| compound | space group | method | remark | result |
|---|---|---|---|---|
| tetragonal KHF$_{2}$ | - | r²SCAN | - | calculated smallest valence-to-conduction band gap at the same k-point 8.052 eV |
| TlVOBr3Cl | P1 | TM | doubtful: it includes the strain energy of another functional's geometry | ΔE$_{f}$ -1.29 eV/atom |